Computed values

An O atom (bonded to 2 In and 2 Zn; 2.72 Å from the defect) at an O vacancy holding one H (charge -1; as H on metal; the missing O was bonded to 4 In; nearest metals In at 1.9 Å, In at 2.0 Å, In at 2.3 Å, In at 2.3 Å and Ga at 3.5 Å) in a-InGaZnO (In:Ga:Zn = 3:1:2) was studied in r2SCAN (remark: not checked against measurements; a learned potential made the glass; metals trap two of the electrons, and in HSE06 such forms are almost never as stable as charge +1; without the cell's charged background, about 0.2 eV higher per unit of positive charge; with the core hole its sign may differ), where its initial-state ΔBE(O 1s) vs. the O mean in the defect-free film equals 0.28 eV and its O 1s binding energy shift without final-state effects, relative to the same atom in the absence of the defect equals -0.05 eV.
Within r2SCAN, an O atom (bonded to 1 Ga and 3 Zn; 3.23 Å from the defect) at an O vacancy (charge +2; the missing O was bonded to 1 Ga and 3 Zn; nearest metals Zn at 2.2 Å, Ga at 2.5 Å, Zn at 2.6 Å, Zn at 2.7 Å and Zn at 3.4 Å) in a-InGaZnO (In:Ga:Zn = 1:3:6) (remark: not checked against measurements; a learned potential made the glass; without the cell's charged background, about 0.2 eV higher per unit of positive charge; with the core hole its sign may differ) is found to have an initial-state ΔBE(O 1s) vs. the O mean in the defect-free film of 0.38 eV and an O 1s binding energy shift without final-state effects, relative to the same atom in the absence of the defect of 0.25 eV.
the reaction acac* → CH3C(CH)O* + CH3CO* on Al-terminated RuAl(100) (acac: acetylacetonate) was studied in r2SCAN+rVV10//rev-vdW-DF2 (remark: the same calculation in rev-vdW-DF2 missed its lab check; the top lies below the separated reactants or products), where its activation energy from the adsorbed reactant equals 0.45 eV.
the gas-phase reaction TiCp2Cl2 + H2O → TiCpCl2(OH) + CpH was studied in transition-state theory on CCSD(T)//PBE0-D3(BJ) (remark: not checked against measurements; the barrier from the reactants' complex may be much higher), where its log10 k_eff (s⁻¹) per molecule at 100 Pa co-reactant pressure and 200 °C equals -9.7, its log10 k_eff (s⁻¹) per molecule at 100 Pa co-reactant pressure and 300 °C equals -7.5 and its log10 k_eff (s⁻¹) per molecule at 100 Pa co-reactant pressure and 400 °C equals -5.9.
Within r2SCAN+rVV10, the reaction N2H4(g) → N2H3* + H* (dissociative adsorption; N2H3 goes to the Ga atom and H to the N atom) at two bonded surface atoms (bare Ga and bare N) on clean GaN(10-10) (1.32 nm² cell) is found to have a QTAIM (Bader) charge of the reacting Ga atom at the transition state of 1.66 e and a QTAIM (Bader) charge of the reacting H atom at the transition state of 0.49 e.
HCHO on Ir(111) with 3.9 preadsorbed CH per nm² (periodic surface cell of 1.03 square nanometres) was studied in optB88-vdW//rev-vdW-DF2 (remark: the same calculation in rev-vdW-DF2 missed its lab check on clean surfaces), where its ΔE_ads (negative for stable adsorption) equals -0.83 eV.
Within harmonic transition-state theory on r2SCAN+rVV10//rev-vdW-DF2, the surface reaction AlHF_ads → AlF_ads + H_ads on IrAl(110), Al/Ir termination (remark: the same calculation in rev-vdW-DF2 missed its lab check on barriers) is found to have a base-10 logarithm of the per-site reverse rate constant in s⁻¹ at 300 °C and unit coverages of 11.1.
an isolated pair of neutral As and Kr atoms (lowest electronic state found, relative to the separate atoms) was studied in scalar-relativistic CCSD(T) (remark: not checked against measurements), where its V(r = 3.25 Å) equals 0.140 eV, its V(r = 3.5 Å) equals 0.050 eV and its V(r = 3.75 Å) equals 0.010 eV.
wurtzite AlN with In on 25% of the cation sites (stress-free, one quasi-random Al36In12N48 cell, single domain) was studied in r2SCAN+rVV10 (remark: not checked against measurements), where its second-order elastic constant C11 equals 346 GPa, its second-order elastic constant C12 equals 133 GPa, its second-order elastic constant C13 equals 106 GPa, its second-order elastic constant C33 equals 346 GPa and its second-order elastic constant C44 equals 97 GPa.
The reaction P-O + HF → P-F + H-O of one molecule with one P-O bond in P-doped silica glass (PSG, atomic P/Si = 1/8, Si₃₂P₄O₇₄ supercell) (post-reaction structure for one scissile bond (1.58 Å, chosen for a low TS), attacked P center bound to 4 O, leaving-group O to 2 P at 132° to the scissile bond) was studied in r2SCAN+rVV10 (remark: the glass is a bond-switching model), where its attacked-P Bader charge equals 3.80 e, its atoms-in-molecules (AIM) net charge of the leaving oxygen equals -1.47 e, its Bader charge of the molecule-derived F equals -0.82 e and its partial charge (Bader) on the transferred H equals 0.70 e.
a-InGaZnO (In:Ga:Zn = 5:1:3) with one O atom replaced by F (charge -1, as a fluoride ion, with two electrons trapped near it, with F bonded to In at 2.06 Å, In at 2.13 Å) was studied in r2SCAN (remark: a learned potential made the glass; in a larger cell the conduction band may take its electrons), where its largest harmonic vibrational wavenumber with only the defect atoms free to move equals 472 cm⁻¹ and its q_Bader of that F equals -0.79 e.
the gas-phase dissociation TaCl4(SMe)⁻ → TaCl3(SMe) + Cl⁻ was studied in ωB97M-V//ωB97X-D3(BJ) (remark: not checked against measurements), where its energy of dissociation at 0 K equals 2.58 eV.
the gas-phase ion-pair formation e⁻ + Rh(OMe) → Rh⁺ + OCH3⁻ + e⁻ was studied in CCSD(T)//ωB97X-D3(BJ) (remark: not checked against measurements; an atom's spin-orbit lowering may be too small), where its minimum energy thermochemically required for the reaction at 0 K equals 8.45 eV.
Cl on O's site in amorphous In-Zn oxide (In:Zn = 1:1) (mean over sites, Fermi level at the conduction band minimum, against ½Cl2 and ½O2) was studied in r2SCAN (remark: a learned potential made the glass; not checked against measurements; the sites that gave a value needn't be typical; some sites trap no further electrons; some of its traps are shallow in r2SCAN, and may ionise in a larger cell), where its E^f (q = -1) equals 3.42 eV.
Naᵢ in α-quartz SiO₂ (P3₂21, No. 154) (charge 0, spin 1/2, about C1 symmetry, nucleus: Na with 6 O at 2.18 to 2.42 Å, part of the defect, 2.71 Å from the atom with the most spin) was studied in PBEsol on HSE06 geometries (remark: this charge is never the stable one; the isotropic part lacks core polarization), where its ²³Na isotropic hyperfine coupling constant equals 12.8 MHz and its b(²³Na) [A∥ = a + 2b] equals 0.44 MHz.
an antiparallel bilayer of PtS2 in AbC AcB stacking (under a vertical pressure of 8 GPa, sites lettered from the bottom, anions in capitals) was studied in HSE06 on r2SCAN+rVV10 geometries (remark: not checked against measurements), where its computed bandgap equals 1.51 eV.
Within PBE0-D3(BJ)/SMD//B3LYP-D4, the aqueous-phase reaction between HF and SiH(OH)(SiH₃)₂ forming SiHF(SiH₃)₂ and H₂O (purely implicit solvation in pure water, undissociated molecules at 1 M) (remark: checked against only a few measurements; the continuum hydrates HF too weakly) is found to have a free energy of reaction ΔGr (T = 25 °C) of -29.0 kJ mol⁻¹.
Within detailed balance with unit sticking on r2SCAN+rVV10//rev-vdW-DF2, Al(N(CH3)2)2Cp adsorbed on Al-terminated γ-TiAl(110) (remark: the same calculation in rev-vdW-DF2 missed its lab check on binding energies; the slab's lower magnetic state isn't used) is found to have a desorption rate constant at 200 °C, log10(k/s⁻¹) of -7.7, a desorption rate constant at 300 °C, log10(k/s⁻¹) of -2.7 and a desorption rate constant at 400 °C, log10(k/s⁻¹) of 0.7.
Within r2SCAN, an O atom (neighbours Ga at 1.90 Å (which has 4 O), In at 2.27 Å (6 O), In at 2.37 Å (4 O), In at 2.40 Å (5 O); 3.03 Å from the defect) at an O vacancy (charge +1; the missing O was bonded to 3 In and 1 Ga; nearest metals In at 1.9 Å, Ga at 2.0 Å, In at 2.7 Å, In at 2.7 Å and In at 3.6 Å) in a-InGaZnO (In:Ga:Zn = 3:1:1) (remark: a learned potential made the glass; this form is never the stable one in HSE06) is found to have a local s spin magnetization inside the PAW sphere of 0.006 electrons and a l = 1 projected spin population in the atom's PAW augmentation sphere of 0.058 electrons.
the gas-phase reaction Si(nPr)(OMe)3 + HF → SiF(OMe)3 + C3H8 was studied in PBE0-D3(BJ) (remark: not checked against measurements; the barrier from the reactants' complex may be much higher), where its ΔH^‡ at 298 K for one step, referenced to isolated reactants equals 125.6 kJ mol⁻¹ and its activation entropy at 298 K and 1 bar for a single step, relative to separated reactants equals -161 J/(mol K).
A Zn atom (with a share of the trapped electrons; neighbours O at 1.99, 1.99 and 2.04 Å; nearest metal Ga at 2.41 Å; 4.89 Å from the defect) at an O vacancy holding one H (charge -1; as H on metal; the missing O was bonded to 1 Ga and 2 Zn; nearest metals Zn at 1.8 Å, Zn at 2.1 Å, Zn at 2.7 Å, Zn at 2.7 Å and Ga at 2.9 Å) in amorphous ternary oxide containing gallium and zinc in a mole ratio of 1 to 5 was studied in HSE06 ΔSCF on r2SCAN geometries (remark: not checked against measurements; a learned potential made the glass; metals trap two of the electrons, and in HSE06 such forms are almost never as stable as charge +1; without the cell's charged background, about 0.2 eV higher per unit of positive charge), where its ΔEB(Zn 2p) with respect to the pristine-film Zn average equals -0.07 eV.
an adlayer of (CH3)3CN on Si-terminated NbSi2(10-12) (1.53 nm² cell) was studied in rev-vdW-DF2 (remark: not checked against measurements), where its Ē_f per adsorbate (θ = 0.7 nm⁻², zero of energy: CH₄(g), NH₃(g), H₂(g)) equals 1.51 eV, its Ē_f per adsorbate (θ = 1.3 nm⁻², zero of energy: CH₄(g), NH₃(g), H₂(g)) equals 1.53 eV, its Ē_f per adsorbate (θ = 2.0 nm⁻², zero of energy: CH₄(g), NH₃(g), H₂(g)) equals 1.57 eV, its Ē_f per adsorbate (θ = 2.6 nm⁻², zero of energy: CH₄(g), NH₃(g), H₂(g)) equals 1.68 eV, its Ē_f per adsorbate (θ = 3.3 nm⁻², zero of energy: CH₄(g), NH₃(g), H₂(g)) equals 1.90 eV and its Ē_f per adsorbate (θ = 3.9 nm⁻², zero of energy: CH₄(g), NH₃(g), H₂(g)) equals 2.16 eV.
zinc at the Σ19 (116)[11̄0] symmetric tilt boundary of body-centered cubic Mo (solute coverage of one atom per 0.61 nm²) was studied in r2SCAN (remark: only its sign was checked against measurements), where its free-surface minus interface segregation energy per solute atom (Rice-Wang, negative = embrittling), with the solute at its as-cleaved surface site equals -0.75 eV and its change in work of separation per unit area (solute left in its as-cleaved position) equals -0.20 J m⁻².
Within RPBE ΔSCF on r2SCAN+rVV10 geometries, a C atom (bonded to 3 H and S) of intact adsorbed MeSO3H on Ru(0001), with a quarter layer of O in hcp hollows (2×2) (coverage 0.99 per nm²) (remark: not checked against measurements; at best metastable, as a reacted form is lower) is found to have a core-level C 1s binding-energy shift (relative to C bonded to 3 H and S in gaseous MeSO3H, after adding the adsorbate-free surface's work function) of -1.59 eV.